Simulation summary

At the DFT (LDA) level, CoIr2NiSi4 in Pm (at 8 GPa) shows a near-Fermi-level density of states (DOS, window half-width ≈ 0.2 eV) of 0.315 states/eV per atom. According to PET-OMat-S (machine-learned potential), tetragonal BaTiO3 in P4mm has a ΔE (vs. Amm2 phase) of 3.13 meV/atom. At the DFT-PBEsol level, Ag8Sb3As in P4mm, no. 99 shows a near-Fermi-level density of states (DOS, window half-width ≈ 0.4 eV) of 0.342 states/eV per atom. At the DFT-r2SCAN level, the cadmium titanium oxide CdTiO3 in Imma, no. 74 (remark: doubtful: it includes the strain energy of another functional's geometry) shows a ΔHf of -2.5 eV atom⁻¹. Experiment gives CdTiO3 (phase not stated) a formation enthalpy of -1231.8 kJ/mol, or -2.5535 eV/atom (298 K).